SrWO4 [#13] (-1.5% uniaxial strain along [001]) was studied in MACE-MPA-0+D3(BJ) (machine-learned potential), where its energy relative to the unstrained cell equals 1.233 meV/atom and its uniaxial stress, positive in tension equals -1.714 GPa.
Within MACE-MPA-0 (machine-learned potential), RbCuMnTe2 [#119] (+1.2% uniaxial strain along [001]) is found to have an energy relative to the unstrained cell of 0.351 meV/atom and a uniaxial stress, positive in tension of 0.319 GPa.